Calculated properties

- chromium nitride (I4/mmm, no. 139), substitutional Sb impurity at the Cr site, sublattice concentration 1/16: HSE (remark: doubtful: it includes the strain energy of another functional's geometry) substitution energy 5.61 eV